Calculated properties

DFT-PBEsol predicts that Mn2Fe5 (P-1) has a lowest optical phonon at the zone centre (negative if imaginary) of 176.2 cm⁻¹. HISS gives the (010) surface plane of orthorhombic Ba3Al4 (No. 71) (12.7 Å film) (remark: doubtful: it includes the strain energy of another functional's geometry) a surface energy of 0.69 J/m2.